DFT results

SrTiB2O6 (R-3, no. 148), temperature: 300 K; r2SCAN; size of cubic forces relative to harmonic forces in per cent for classical thermal motion 14; percentage of the inverse lifetime of heat-carrying phonons due to four-phonon collisions 8; wave-like tunneling share of κL in percent 7
Sm3MnAlS7 (P63), at 600 K; r2SCAN; size of cubic forces relative to harmonic forces in per cent for classical thermal motion 25; percentage of the inverse lifetime of heat-carrying phonons due to four-phonon collisions 8; wave-like tunneling share of κL in percent 27
Sr2PN3 (Cmce), at 300 K; r2SCAN; size of cubic forces relative to harmonic forces in per cent for classical thermal motion 14; percentage of the inverse lifetime of heat-carrying phonons due to four-phonon collisions 5; wave-like tunneling share of κL in percent 4
Al2Ag2Te3S (C2, no. 5), temperature: 300 K; r2SCAN+rVV10; size of cubic forces relative to harmonic forces in per cent for classical thermal motion 22; percentage of the inverse lifetime of heat-carrying phonons due to four-phonon collisions 26; wave-like tunneling share of κL in percent 8
clinopyroxene ZnCaGe2O6 (C2/c, no. 15), temperature: 300 K; r2SCAN; size of cubic forces relative to harmonic forces in per cent for classical thermal motion 16; percentage of the inverse lifetime of heat-carrying phonons due to four-phonon collisions 8; wave-like tunneling share of κL in percent 13
WNiSrBaO6 (F-43m, no. 216), temperature: 300 K; r2SCAN+U; size of cubic forces relative to harmonic forces in per cent for classical thermal motion 15; percentage of the inverse lifetime of heat-carrying phonons due to four-phonon collisions 36; wave-like tunneling share of κL in percent 18
AlZn2AgSe4 (I-42m, no. 121), temperature: 300 K; r2SCAN; size of cubic forces relative to harmonic forces in per cent for classical thermal motion 21; percentage of the inverse lifetime of heat-carrying phonons due to four-phonon collisions 21; wave-like tunneling share of κL in percent 3
SrMgVP2O8 (P-1, no. 2), temperature: 300 K; r2SCAN+U; size of cubic forces relative to harmonic forces in per cent for classical thermal motion 13; percentage of the inverse lifetime of heat-carrying phonons due to four-phonon collisions 11; wave-like tunneling share of κL in percent 15
MgScInS4 (Imma), at 300 K; r2SCAN; size of cubic forces relative to harmonic forces in per cent for classical thermal motion 21; percentage of the inverse lifetime of heat-carrying phonons due to four-phonon collisions 7; wave-like tunneling share of κL in percent 3
Hg2GeSe4 (I-4, no. 82), temperature: 300 K; r2SCAN+rVV10; size of cubic forces relative to harmonic forces in per cent for classical thermal motion 21; percentage of the inverse lifetime of heat-carrying phonons due to four-phonon collisions 19; wave-like tunneling share of κL in percent 7
Nb3Si (I-4, no. 82), temperature: 600 K; r2SCAN; size of cubic forces relative to harmonic forces in per cent for classical thermal motion 18; percentage of the inverse lifetime of heat-carrying phonons due to four-phonon collisions 6; wave-like tunneling share of κL in percent 7
3R-MoSeS, temperature: 600 K; r2SCAN+rVV10; size of cubic forces relative to harmonic forces in per cent for classical thermal motion 17; percentage of the inverse lifetime of heat-carrying phonons due to four-phonon collisions 3; wave-like tunneling share of κL in percent 0.00
Ru7Mo (P-6m2, no. 187), temperature: 600 K; r2SCAN; size of cubic forces relative to harmonic forces in per cent for classical thermal motion 18; percentage of the inverse lifetime of heat-carrying phonons due to four-phonon collisions 27; wave-like tunneling share of κL in percent 2
Ca2HfSnN4 (P2/m), at 300 K; r2SCAN; size of cubic forces relative to harmonic forces in per cent for classical thermal motion 13; percentage of the inverse lifetime of heat-carrying phonons due to four-phonon collisions 9; wave-like tunneling share of κL in percent 4
Mg3MnO8B2 (C2/m, no. 12), temperature: 600 K; r2SCAN+U; size of cubic forces relative to harmonic forces in per cent for classical thermal motion 18; percentage of the inverse lifetime of heat-carrying phonons due to four-phonon collisions 10; wave-like tunneling share of κL in percent 7
SrAgAs (P-62m), at 300 K; r2SCAN; size of cubic forces relative to harmonic forces in per cent for classical thermal motion 21; percentage of the inverse lifetime of heat-carrying phonons due to four-phonon collisions 16; wave-like tunneling share of κL in percent 19